- FeGe2MnZr (I-4m2): GGA-PBEsol net magnetic moment 0.7 μB per atom